Computed values

formula	symmetry	case	theory	remark	result
ScGa2AlN4	P-42m, no. 111	-	mBJ	-	theoretical min. direct gap 4.059 eV
Sr2MgSe3	P-3m1	-	GGA-PBEsol	without LO-TO splitting	maximum zone-center phonon frequency (no LO-TO splitting) 257 cm^-1
Sr2Ga2Al	Immm, no. 71	-	HSE	-	theoretical Eg 0.00 eV
Hf3Cu2Zn	P4/mmm	-	LAK	-	total magnetic moment per atom 0.32 μ_B/atom
CsAlSe3	Cc, no. 9	+1.6% equibiaxial strain in (001)	AM05	-	theoretical min. direct gap 1.795 eV
Nb3MoRu2	Cmmm	-	HSE	-	frequency of the lowest Γ-point optical mode (negative values denote imaginary frequencies) 121.8 cm^-1
FrK2F3	P-3m1, no. 164	uniaxially strained by +2.4% along [0001], zero transverse strain	r²SCAN	-	average nearest-neighbor distance ⟨dNN⟩ 2.782 Å; min. F–1NN distance 2.732 Å; longest center-to-vertex distance in the F coordination polyhedron 3.030 Å
Mg2NiAu	Fm-3m, no. 225	-	GGA-PBEsol	-	C44 68.51 GPa; isotropically averaged Drude plasma energy 7.181 eV; direction-averaged resistivity scaling figure of merit (ρ0λ) 8.282 10⁻¹⁶ Ω m²; isotropic Poisson ratio (VRH) 0.368
Ni3Sn-type Ni3In	-	+3% equibiaxial strain in (11-20)	WC	-	D(E) averaged from about 0.2 eV below to about 0.2 eV above EF 1.199 states/eV per atom; spin polarization P close to the Fermi level -38.09 %; maximum spin magnetic moment on a single atom 0.190 Bohr magnetons
K2NiF4-type Ca2SiO4	-	-1% equibiaxial strain in (100)	PET-OMat-S (machine-learned potential)	-	frequency of the lowest Γ-point optical mode (negative values denote imaginary frequencies) 194.3 cm^-1
CsKRb2Mg4P4	I4mm, no. 107	-	HSE	-	frequency of the lowest Γ-point optical mode (negative values denote imaginary frequencies) 64.04 cm^-1
Sr3SSe2	P-3m1, no. 164	uniaxially strained by +1% along [1-100], zero transverse strain	optB86b-vdW	-	ΔE vs. the undeformed cell 0.693 meV per atom; uniaxial stress (+ tensile, − compressive) 0.842 GPa
Al3PAs2	Imm2, no. 44	-	GGA-PBEsol	-	longitudinal sound velocity vl (polycrystalline) 6.347 km/s; aggregate shear-wave velocity VS 3.554 km/s; Debye temperature (elastic) 419.9 K
NaFe2IO6	R3	-	SevenNet-0 (machine-learned potential)	-	frequency of the lowest Γ-point optical mode (negative values denote imaginary frequencies) 92.20 cm^-1
Hg2SnGeAs4	I-42m	-	HSE12s	-	theoretical Eg 0.00 eV
Ba4S3O	C2/m	-	r2SCAN+rVV10	-	theoretical min. direct gap 2.430 eV
SnGeMnTe4	Cm, no. 8	-	r²SCAN	-	D(E) averaged from about 0.4 eV below to about 0.4 eV above EF 0.360 states/eV per atom; spin polarization P close to the Fermi level 11.10 %; frequency of the highest optical mode at Γ in the computed cell 201.7 cm^-1; maximum spin magnetic moment on a single atom 4.236 Bohr magnetons; formation energy referenced to the C2/m phases of Sn2MnTe4 and Ge2MnTe4 0.854 meV per atom
BaSrWMoO8	I-4	-	r²SCAN	-	enthalpy of formation -2.82 eV/atom
SbSCl	C2/m, no. 12	-	r2SCAN+D3(BJ)	without LO-TO splitting	maximum zone-center phonon frequency (no LO-TO splitting) 325 cm^-1
BaTiP2S8	P-3, no. 147	-	DD-RSH-CAM	-	theoretical Eg 1.80 eV
ScGe	Cmcm, no. 63	+4.5% shear deformation between [001] and [100]	BLYP	-	D(E) averaged from about 0.2 eV below to about 0.2 eV above EF 0.569 states/eV per atom; mean Fermi velocity ⟨vF⟩ 3.981 10⁵ m/s; ΔE vs. the undeformed cell 10.13 meV per atom; τ 3.577 GPa
ZnAs2	P-3m1	on the lattice of HgAs2	GGA-PBEsol	-	D(E) averaged from about 0.2 eV below to about 0.2 eV above EF 0.322 states/eV per atom; mean Fermi velocity ⟨vF⟩ 8.321 10⁵ m/s
K2TlVSe4	I-42m, no. 121	at a pressure of 0.5 GPa	r2SCAN+D3(BJ)	-	average high-frequency dielectric constant 5.961; long-wavelength index of refraction (isotropic average) 2.442
Ru3RhSn8	P422, no. 89	+2% equibiaxial strain in (100)	MACE-MPA-0 (machine-learned potential)	-	frequency of the lowest Γ-point optical mode (negative values denote imaginary frequencies) 56.47 cm^-1
GaAlBi2	R3m	-	vdW-DF3-opt2	-	D(E) averaged from about 0.2 eV below to about 0.2 eV above EF 0.065 states/eV per atom
Ca4Te3O	Pm-3m, no. 221	-	LDA	-	bulk modulus 49 GPa
Ba3SrTa2O9	P-3m1	+1% biaxial strain in the (0001) plane	HSE12s	-	theoretical min. direct gap 5.196 eV
body-centered cubic Li	-	-2.4% uniaxial deformation along [001]	HSE	-	D(E) averaged from about 0.2 eV below to about 0.2 eV above EF 0.401 states/eV per atom; mean Fermi velocity ⟨vF⟩ 10.10 10⁵ m/s; ΔE vs. the undeformed cell -0.472 meV per atom; uniaxial stress (+ tensile, − compressive) 0.031 GPa
Li2ScO2F	P-3m1, no. 164	-	GGA-PBEsol	-	Hill shear modulus 60.45 GPa; VRH Young's modulus 150.4 GPa; C11 252.1 GPa; C12 67.87 GPa; C13 33.93 GPa
CsSrH2F	P4/mmm, no. 123	+3% equibiaxial strain in (001)	GGA-PBEsol	without LO-TO splitting	maximum zone-center phonon frequency (no LO-TO splitting) 925 cm^-1
Mg2ScCu	I4/mmm, no. 139	-	r2SCAN+SOC	-	average volume per atom 19.5 Å³/atom
SrPtSb2	Cmmm	-	GGA-PBEsol	-	bulk modulus 62 GPa